PBEsol run on IrNiCu3Al5 (space group P4mm, No. 99) finished: ρ_calc = 7.512 g/cm3, nearest-neighbor distance averaged over all atoms = 2.536 Å, lattice parameter a = 2.953 Å, lattice constant c = 14.62 Å, mean distance between the iridium site and the 8 closest atoms = 2.582 Å
MACE-MPA-0 (machine-learned potential) run on PtPdCo3 (space group Imm2) finished: min. optical phonon freq. at Γ (imag. as negative) = 94.21 1/cm
HSE06 run on SrPbF6 (strontium hexafluoroplumbate(IV)) (space group R-3, No. 148) finished: calculated minimum direct energy gap = 6.187 eV, direction-averaged hole mass m_h (harmonic mean) = 1.508 m_e
PET-OMat-S (machine-learned potential) run on SrSn2Te3 (space group P-3m1) finished: C44 = 34.56 GPa, Voigt-Reuss-Hill Poisson ratio ν_VRH = 0.249, polycrystalline P-wave velocity = 3.418 km/s, v_t (polycrystal) = 1.975 km/s, Debye temperature Θ_D from the average sound velocity = 199.8 K
r2SCAN run on Ta5Mn4Co (space group P4/mmm, No. 123) finished: V/N = 14.2 Å³/atom
PBEsol run on NbCo3NiAg (space group Cm, No. 8), Cm order with 33% unlike pairs finished: V/N = 12.2 Å³/atom
BEEF-vdW run on NbW7 (space group P4/mmm, No. 123) finished: V/N = 16.4 Å³/atom
PBEsol run on LiCo3C (space group Pm-3m, No. 221) finished: C44 = 71.14 GPa, highest spin moment of any atom = 0.715 μ_B, Voigt-Reuss-Hill Poisson ratio ν_VRH = 0.281, polycrystalline P-wave velocity = 7.242 km/s, v_t (polycrystal) = 3.998 km/s, Debye temperature Θ_D from the average sound velocity = 616.7 K